With RPBE, we obtain for Ti₄GaN₂(130) (No. 63) an adsorption energy of O by RPBE of -2.39 eV.